Simulation summary

Calculations on NiTi (P-3) (+1.12% shear strain between [0001] and [1-100]) with HSE06 yield a N(E) within ~0.4 eV of E$_{F}$ of 0.729 states/eV per atom.

Calculations on Pt$_{6}$MnLi$_{5}$ (Immm, No. 71) (ferromagnetic order) with optPBE-vdW yield a N(E) within ~0.4 eV of E$_{F}$ of 0.466 states/eV per atom, a spin polarisation in the vicinity of the Fermi level of 21.35 % and a largest single-site spin moment (m$_{max}$) of 3.407 μB.